AM05 gives orthorhombic hafnium vanadium boride HfVB4 (No. 71) (remark: doubtful: it includes the strain energy of another functional's geometry) an alloy formation enthalpy from the P6/mmm parent compounds HfB2 and VB2 of 85.35 meV/atom.